## amorphous Ga-Zn oxide (Ga:Zn = 1:1), Zn atom (bonded to 4 O; 2.31 Å from the defect) at interstitial H (charge +1; as a hydroxyl; nearest metals Zn at 2.3 Å, Zn at 2.3 Å, Ga at 2.4 Å, Zn at 2.5 Å and Ga at 3.0 Å)
r²SCAN results
remark: such values missed their lab check; a learned potential made the glass
C_Q (e²qQ/h) of ⁶⁷Zn: 23.2 MHz
asymmetry parameter η of the electric field gradient tensor: 0.42

## amorphous In-Ga-Zn oxide (In:Ga:Zn = 2:1:3), Zn atom (bonded to 5 O at 2.03 to 2.19 Å), defect-free, quenched sample 6
HSE06 on r²SCAN geometries results
remark: such values missed their lab check; a learned potential made the glass
C_Q (e²qQ/h) of ⁶⁷Zn: 16.6 MHz

## In-Ga-Zn oxide (amorphous, 1:3:6 metal atomic ratio), Zn atom (bonded to 4 O; 2.62 Å from the defect) at an O vacancy holding one H (charge +1; as H on metal; the missing O was bonded to 1 Ga and 3 Zn; nearest metals Zn at 1.8 Å, Zn at 1.8 Å, Zn at 2.7 Å, Zn at 2.9 Å and Ga at 2.9 Å)
HSE06 on r²SCAN geometries results
remark: such values missed their lab check; a learned potential made the glass; includes a lasting rearrangement of the glass
C_Q (e²qQ/h) of ⁶⁷Zn: 28.3 MHz

## amorphous oxide of Ga and Zn in the atomic ratio 1:5, Zn atom (bonded to 4 O; 3.70 Å from the defect) at an O vacancy with one H 2.3 Å away (charge -1; as H on metal; the missing O was bonded to 1 Ga and 3 Zn; the metals nearest to the vacant site are Zn at 1.3 Å, Ga at 1.5 Å, Zn at 2.0 Å, Zn at 2.4 Å and Zn at 3.5 Å)
r²SCAN results
remark: such values missed their lab check; a learned potential made the glass; metals trap two of the electrons, and in HSE06 such forms are almost never as stable as charge +1
C_Q (e²qQ/h) of ⁶⁷Zn: 22.0 MHz
asymmetry parameter η of the electric field gradient tensor: 0.44

## amorphous oxide of In and Zn in the atomic ratio 1:5, Zn atom (bonded to 4 O at 1.93 to 2.02 Å), defect-free quenched configuration #3
HSE06 on r²SCAN geometries results
remark: such values missed their lab check; a learned potential made the glass
C_Q (e²qQ/h) of ⁶⁷Zn: -15.8 MHz

## amorphous oxide of In and Zn in the atomic ratio 1:3, Zn atom (bonded to 4 O at 1.94 to 2.03 Å), defect-free quenched configuration #7
r²SCAN results
remark: such values missed their lab check; a learned potential made the glass
C_Q (e²qQ/h) of ⁶⁷Zn: -10.8 MHz
asymmetry parameter η of the electric field gradient tensor: 0.36

## amorphous In-Ga-Zn oxide (In:Ga:Zn = 1:1:4), Zn atom (bonded to 3 O and 1 H; to 4 O without the defect; 1.67 Å from the defect) at an O vacancy holding two H (charge 0; as two H on metals; the missing O was bonded to 2 In and 2 Zn; nearest metals In at 2.0 Å, Zn at 2.1 Å, Zn at 2.2 Å, In at 2.9 Å and Ga at 3.1 Å)
LAK on r²SCAN geometries results
remark: such values missed their lab check; a learned potential made the glass
C_Q (e²qQ/h) of ⁶⁷Zn: 29.1 MHz

## amorphous Ga-Zn oxide (Ga:Zn = 1:2), Zn atom (bonded to 4 O; to 5 O without the defect; 4.00 Å from the defect) at an O vacancy (charge 0; the missing O was bonded to 4 Zn; nearest metals Zn at 1.5 Å, Zn at 1.6 Å, Zn at 1.9 Å, Zn at 2.2 Å and Zn at 3.1 Å)
r²SCAN results
remark: such values missed their lab check; a learned potential made the glass
C_Q (e²qQ/h) of ⁶⁷Zn: 38.6 MHz
asymmetry parameter η of the electric field gradient tensor: 0.56

## In-Ga-Zn oxide (amorphous, 1:3:2 metal atomic ratio), Zn atom (bonded to 4 O; 2.44 Å from the defect) at interstitial H (charge +1; as a hydroxyl; nearest metals Zn at 2.4 Å, In at 2.5 Å, Zn at 2.6 Å, Ga at 2.8 Å and Zn at 3.5 Å)
HSE06 on r²SCAN geometries results
remark: such values missed their lab check; a learned potential made the glass
C_Q (e²qQ/h) of ⁶⁷Zn: 17.2 MHz

## amorphous oxide of In and Zn in the atomic ratio 1:2, Zn atom (bonded to 4 O; 3.16 Å from the defect) at two interstitial H from a split H2 (charge 0; as one H on metal and a hydroxyl; the metals nearest to either H are Zn at 1.6 Å, Zn at 2.4 Å, Zn at 2.4 Å, Zn at 2.5 Å and In at 2.6 Å)
r²SCAN results
remark: such values missed their lab check; a learned potential made the glass
C_Q (e²qQ/h) of ⁶⁷Zn: -17.2 MHz
asymmetry parameter η of the electric field gradient tensor: 0.76

## In-Ga-Zn oxide (amorphous, 1:2:1 metal atomic ratio), Zn atom (bonded to 4 O; 3.46 Å from the defect) at an O vacancy holding one H (charge +1; as H on metal; the missing O was bonded to 1 In, 1 Ga and 1 Zn; nearest metals Ga at 1.8 Å, Zn at 2.3 Å, In at 2.6 Å, Ga at 3.2 Å and Zn at 3.3 Å)
r²SCAN results
remark: such values missed their lab check; a learned potential made the glass; the sign means little, as η is near 1
C_Q (e²qQ/h) of ⁶⁷Zn: -19.4 MHz
asymmetry parameter η of the electric field gradient tensor: 0.91